{"formula": "Y₃Pd₁₂Sn", "sg": "P4/mmm", "xc": "r2SCAN", "electronic density of states N(E_F) with SO coupling [per eV per atom]": 0.30}